AlCdSbTe (R3m, #160)
functional: PET-OMAD-S (machine-learned potential)
elastic constant C44: 19.01 GPa
Poisson's ratio (Hill average): 0.291
longitudinal speed of sound in a polycrystal: 3.757 km/s
transverse speed of sound in a polycrystal: 2.039 km/s
elastic Debye temperature: 214.7 K

tetragonal Ru-Pt-Co-Ni compound RuPtCoNi5 (P4/mmm, no. 123)
functional: SevenNet-0 (machine-learned potential)
elastic constant C44: 98.98 GPa
Poisson's ratio (Hill average): 0.368
longitudinal speed of sound in a polycrystal: 5.231 km/s
transverse speed of sound in a polycrystal: 2.388 km/s
elastic Debye temperature: 350.8 K

AuCa$_2$B (R3m, #160)
functional: SevenNet-l3i5 (machine-learned potential)
elastic constant C44: 5.81 GPa
Poisson's ratio (Hill average): 0.294
longitudinal speed of sound in a polycrystal: 3.049 km/s
transverse speed of sound in a polycrystal: 1.647 km/s
elastic Debye temperature: 184.2 K

GaPSiTe (P3m1, #156)
functional: rev-vdW-DF2
elastic constant C44: 11.85 GPa
Poisson's ratio (Hill average): 0.236

ZnAuPdSc (F$\bar{4}$3m, #216)
functional: GGA-PBEsol
elastic constant C44: 50.85 GPa
Drude plasma energy (mean over directions): 6.228 eV
resistivity times mean free path, ρλ (mean over directions): 9.381 10⁻¹⁶ Ω m²
Poisson's ratio (Hill average): 0.406

TaVN (P-3m1)
functional: PET-MAD-S 1.6 (machine-learned potential)
elastic constant C44: 45.12 GPa
Poisson's ratio (Hill average): 0.355
longitudinal speed of sound in a polycrystal: 5.495 km/s
transverse speed of sound in a polycrystal: 2.605 km/s
elastic Debye temperature: 382.4 K

Rh$_3$Mg$_3$Ge (R$\bar{3}$m, #166)
functional: PET-MAD-S 1.6 (machine-learned potential)
elastic constant C44: 62.94 GPa
Poisson's ratio (Hill average): 0.269
longitudinal speed of sound in a polycrystal: 5.433 km/s
transverse speed of sound in a polycrystal: 3.056 km/s
elastic Debye temperature: 402.3 K

TaNi2Pb (Fm-3m)
functional: DFT-LDA
elastic constant C44: 67.60 GPa
Poisson's ratio (Hill average): 0.414

ZrWGe2Si2 (P4mm)
functional: PET-OMAD-S (machine-learned potential)
elastic constant C44: 130.5 GPa
Poisson's ratio (Hill average): 0.230
longitudinal speed of sound in a polycrystal: 5.793 km/s
transverse speed of sound in a polycrystal: 3.429 km/s
elastic Debye temperature: 454.0 K

Ta3W2Ti (P4/mmm)
functional: PET-OMat-S (machine-learned potential)
elastic constant C44: 41.71 GPa
Poisson's ratio (Hill average): 0.382
longitudinal speed of sound in a polycrystal: 4.063 km/s
transverse speed of sound in a polycrystal: 1.773 km/s
elastic Debye temperature: 230.4 K

Ni$_2$IrGe$_4$ (R$\bar{3}$m, #166)
functional: MACE-MPA-0 (machine-learned potential)
elastic constant C44: 60.97 GPa
Poisson's ratio (Hill average): 0.347
longitudinal speed of sound in a polycrystal: 4.564 km/s
transverse speed of sound in a polycrystal: 2.209 km/s
elastic Debye temperature: 296.4 K

YNiSi (P-6m2)
functional: SevenNet-l3i5 (machine-learned potential)
remark: doubtful: it relaxed to a cell whose proportions differ from the given one's by over 8%
elastic constant C44: 46.48 GPa
Poisson's ratio (Hill average): 0.344
longitudinal speed of sound in a polycrystal: 5.235 km/s
transverse speed of sound in a polycrystal: 2.555 km/s
elastic Debye temperature: 325.1 K

CoMn$_5$ (P$\bar{6}$2m, #189)
functional: MEAM (force field)
elastic constant C44: 31.99 GPa
Poisson's ratio (Hill average): 0.378
longitudinal speed of sound in a polycrystal: 5.118 km/s
transverse speed of sound in a polycrystal: 2.266 km/s
elastic Debye temperature: 331.9 K

MgAg$_2$SiO$_4$ (I$\bar{4}$2m, #121)
functional: SevenNet-0 (machine-learned potential)
elastic constant C44: 24.35 GPa
Poisson's ratio (Hill average): 0.378
longitudinal speed of sound in a polycrystal: 5.273 km/s
transverse speed of sound in a polycrystal: 2.338 km/s
elastic Debye temperature: 330.9 K

Hg$_5$SSe$_4$ (R3m, #160)
functional: Stillinger-Weber (force field)
elastic constant C44: 17.82 GPa
Poisson's ratio (Hill average): 0.339
longitudinal speed of sound in a polycrystal: 3.150 km/s
transverse speed of sound in a polycrystal: 1.556 km/s
elastic Debye temperature: 172.3 K

TiTaAu (P4/nmm)
functional: SevenNet-0 (machine-learned potential)
elastic constant C44: 33.37 GPa
Poisson's ratio (Hill average): 0.432
longitudinal speed of sound in a polycrystal: 3.711 km/s
transverse speed of sound in a polycrystal: 1.282 km/s
elastic Debye temperature: 166.9 K